Formula, Symmetry, Functional, Calculated VBM–CBM gap [eV]
monoclinic CuInBr4, "C2/m, no. 12", optB88-vdW, 0.29